* orthorhombic K2MnPI (space group Ima2, no. 46), ferromagnetic (110) planes stacked antiferromagnetically: HSE06 magnetic moment per atom 0.00 μB/atom
* monoclinic MgZnSi2N4 (space group Pc, no. 7), +2% biaxial strain parallel to (001), zero out-of-plane strain: PBE theoretical lowest direct band-gap energy E_dir 3.472 eV
* Ga3P2As (space group I-4m2), on the lattice of In3P2As: PBE theoretical bandgap energy 0.00 eV
* Al4TeSe2S (space group P3m1), -1.5% biaxial strain in the (0001) plane: PBE+D3(BJ) lowest zone-centre optic mode frequency (negative when imaginary) 21.35 cm^-1, average high-frequency dielectric constant 7.278, static refractive index n(0) averaged over directions 2.698